Hg₂Zn₅S₆Te in R3m, neutral missing mercury atom (site 1 of 2), 42-atom cell, from the pure elements by DFT (PBEsol) => formation energy 1.67 eV
TaMoCo₄Pt₂ in Amm2, neutral platinum on the tantalum site, 32-atom cell, from the pure elements by BEEF-vdW (remark: doubtful: it includes the strain energy of another functional's geometry) => formation energy 1.97 eV
Mo2AsS2 in P-1, neutral As vacancy, 30-atom cell, from the pure elements by r²SCAN+D3(BJ)-ATM (remark: doubtful: it includes the strain energy of another functional's geometry) => formation energy 1.95 eV
Ti₅Ru₆Al in Immm, neutral carbon at an interstitial site, 24-atom cell, from the pure elements by DFT (PBEsol) => formation energy 1.89 eV
Mg₄Ta₃TiN₈ in R-3m, neutral missing magnesium atom (site 1 of 2), 32-atom cell, from the pure elements by PET-MAD-S 1.6 (machine-learned potential) => formation energy 1.86 eV
NiRhF₆ in P312, neutral fluorine self-interstitial, 24-atom cell, from the pure elements by DFT (r2SCAN) => formation energy 1.54 eV
BaNbAs in P4/nmm, neutral missing barium atom, 24-atom cell, from the pure elements by DFT (PBEsol) => formation energy 2.15 eV
Hf₂TiSSe₅ in P3m1, neutral missing sulfur atom, 36-atom cell, from the pure elements by vdW-DF-cx (remark: doubtful: it includes the strain energy of another functional's geometry) => formation energy 4.70 eV
Ti₃CuZn₂ in P4/mmm, neutral copper on the zinc site, 24-atom cell, from the pure elements by MACE-MPA-0 (machine-learned potential) => formation energy 0.36 eV
Si₇C in I-42m, neutral missing silicon atom (site 2 of 3), 32-atom cell, Si-rich by DFT (PBEsol) => formation energy 3.27 eV
Mg₂Pd₃Cu₃ in Pmmm, neutral magnesium on the copper site (next to 4 Cu, 4 Mg and 4 Pd), 32-atom cell, from the pure elements by PET-OMAD-S (machine-learned potential) => formation energy -0.24 eV
Mg₂Ni₃B in R-3m, neutral magnesium on the nickel site, 24-atom cell, from the pure elements by r²SCAN+rVV10 => formation energy 1.44 eV
Ti₆NO in P-31c, neutral missing oxygen atom, 64-atom cell, from the pure elements by DFT (r2SCAN) => formation energy 6.29 eV
YWN₃ in Cmcm, neutral missing tungsten atom, 30-atom cell, from the pure elements by DFT (r2SCAN) => formation energy 12.63 eV
Ir₂RhGa₄ in I4/mmm, neutral hydrogen at an interstitial site, 28-atom cell, from the pure elements by MACE-MPA-0 (machine-learned potential) => formation energy 0.37 eV
CuNi₅Te₈ in I-4m2, neutral nitrogen at an interstitial site, 28-atom cell, from the pure elements by DFT (r2SCAN) => formation energy 2.85 eV
LaTiO₃ (lanthanum titanium trioxide) in R-3c, neutral oxygen self-interstitial, 30-atom cell, from the pure elements by hybrid DFT (HSE06) (remark: doubtful: it includes the strain energy of another functional's geometry) => formation energy -2.94 eV
Rh2Pt in I4/mmm, neutral Rh vacancy, 27-atom cell, Pt-rich by MS1 (remark: doubtful: it includes the strain energy of another functional's geometry) => formation energy 1.65 eV
BaPd₃Ga₂ in P6/mmm, neutral missing gallium atom, 36-atom cell, from the pure elements by rev-vdW-DF2 (remark: doubtful: it includes the strain energy of another functional's geometry) => formation energy 1.64 eV
InAl3As2Sb2 in R3m, neutral Sb-on-In antisite, 32-atom cell, from the pure elements by DFT (r2SCAN) => formation energy 2.24 eV
Hf3ZrC2Te2 in P3m1, neutral Zr vacancy, 32-atom cell, from the pure elements by PET-MAD-S 1.6 (machine-learned potential) => formation energy 3.69 eV
YPt₃Ni₂ in P6/mmm, neutral missing nickel atom, 36-atom cell, from the pure elements by N12 (remark: doubtful: it includes the strain energy of another functional's geometry) => formation energy 1.22 eV
MgLa2FeO6 in R-3, neutral Fe-on-Mg antisite, 40-atom cell, from the pure elements by DFT (PBEsol) => formation energy 2.84 eV
Sc₅As₃ in P6₃/mcm, neutral missing scandium atom (8-fold site), 48-atom cell, Sc-rich by hybrid DFT (HSE06) (remark: doubtful: it includes the strain energy of another functional's geometry) => formation energy 0.59 eV